{"formula": "monoclinic intermetallic Hf4PdPt3", "sg": "Pm", "xc": "r2SCAN", "elastic stiffness C44 [GPa]": 100, "elastic stiffness C55 [GPa]": 35.5, "elastic stiffness C66 [GPa]": 89.7, "elastic stiffness C15 [GPa]": 37.0, "elastic stiffness C25 [GPa]": -5.2, "elastic stiffness C35 [GPa]": -11.1}
{"formula": "BaMg5", "sg": "F-43m", "xc": "r2SCAN", "volume per atom [Å3/atom]": 28.6}
{"formula": "cubic intermetallic MnPd7", "sg": "Fm-3m", "xc": "r2SCAN", "R at λ = 450 nm [%]": 59, "R at λ = 550 nm [%]": 63, "R at λ = 633 nm [%]": 70, "R at λ = 650 nm [%]": 71}
{"formula": "tetragonal intermetallic Zr2Pt2Bi", "sg": "P4/mbm", "xc": "r2SCAN", "zz component of the Zr electric-field-gradient tensor in its principal axis system [×10²¹ V/m²]": 10.6, "asymmetry parameter of the electric field gradient at Zr": 0.30, "absolute value of the nuclear quadrupole coupling constant of zirconium [MHz]": 45.3, "highest ν_NQR(Zr) [MHz]": 13.4, "zz component of the Bi electric-field-gradient tensor in its principal axis system [×10²¹ V/m²]": -5.52, "asymmetry parameter of the electric field gradient at Bi": 0.00}